Simulation summary

Crystal, Theory, Remark, Atomic adsorption energy with respect to the isolated atom (negative means binding) [eV]
single S adatom on monolayer WSe2, r2SCAN+rVV10, not checked against measurements, -1.625
single copper adatom on Al(111) whose surface layer is a quarter Ga, RPBE, "the same calculation in r2SCAN+rVV10 missed its lab check on metal adatoms; the adatom is metastable, as it's lower once it enters or rearranges the surface; the added element's arrangement is assumed", -2.458